First-principles data

CuCdF4 (space group #140), element: Cu | r²SCAN+U+V (U and V by linear response) | r2SCAN+U+V band gap 4.29 eV